DFT results

Task: estimate the DFT (PBEsol) result for Cd4MgSe4Te in Imm2.
Answer: formation energy from the elements -0.63 eV/atom

Q: What does MACE-MPA-0 (machine-learned potential) give for chalcopyrite copper gallium ditelluride in I-42d?
A: The lowest Γ-point phonon frequency excluding acoustic modes (imaginary reported as negative) is 60.46 cm⁻¹.

Q: What does HSE06 hybrid DFT give for BeMgSe2 (beryllium magnesium selenide) in P-4m2?
A: The calculated direct gap E_g,dir is 3.731 eV.

Q: What does HSE06+BSE give for scheelite hafnium germanate (uniaxial strain ∥ [100]: -1.2%)?
A: The E_b^exc of the direct-exciton ground state is 0.419 eV, the lowest bright exciton energy is 5.902 eV and the refractive index at 589 nm including excitonic effects is 2.106.

Q: What does PET-OMat-S (machine-learned potential) give for the Nb-Ni-Co compound NbNiCo4 in F-43m (remark: without LO-TO splitting)?
A: The maximum zone-center phonon frequency (no LO-TO splitting) is 378 cm⁻¹.

Task: estimate the r2SCAN+SOC result for AgAu2TeSe3I in Cm (uniaxial strain ∥ [001]: +3%).
Answer: cell volume per atom 29.4 Å³ per atom

Task: estimate the PET-MAD-S 1.6 (machine-learned potential) result for MgHgTe2 in Pmn21 (at 1 GPa) (remark: without LO-TO splitting).
Answer: maximum zone-center phonon frequency (no LO-TO splitting) 275 cm⁻¹

Task: estimate the HSE06 hybrid DFT result for Sn2SiC in P3m1 (uniaxial strain ∥ [0001]: +2%).
Answer: lowest Γ-point phonon frequency excluding acoustic modes (imaginary reported as negative) 65.24 cm⁻¹

Task: estimate the SOGGA result for ordered Rb0.5K0.5Br in Fm-3m.
Answer: cell volume per atom 32.0 Å³ per atom

Task: estimate the HISS result for MgZn3Te4 in P-43m.
Answer: cell volume per atom 29.7 Å³ per atom

Task: estimate the HSE06 hybrid DFT result for rh-indium sesquioxide (ε_biax = +1.5% in the (11-20) plane, all other strains zero).
Answer: calculated direct gap E_g,dir 2.517 eV
In experiments on unstrained In2O3 (Ia-3), the band gap is 2.7 eV.

Task: estimate the HSE06 hybrid DFT result for the Au-Al compound Au3Al in P-6m2.
Answer: calculated electronic band gap 0.00 eV

Q: What does HSE06 hybrid DFT give for TiTaGaC (titanium tantalum gallium carbide) in P-3m1 (using the HfTaGaC cell parameters)?
A: The calculated electronic band gap is 0.00 eV.

Q: What does DFT (PBEsol) give for Ba2ZrTiS6 (barium zirconium titanium sulfide) in Fm-3m?
A: The longitudinal wave speed c_L in a polycrystal is 5.517 km/s, the S-wave velocity of the polycrystalline material is 3.027 km/s and the elastic Debye temperature θ_D is 353.1 K.

Task: estimate the r2SCAN+SOC result for Nb2Au3 in Immm.
Answer: D(E) averaged from about 0.2 eV below to about 0.2 eV above E_F 0.687 states/eV per atom

Q: What does HSE06 hybrid DFT give for Y2AsBi in P4/nmm?
A: The cell volume per atom is 32.0 Å³ per atom.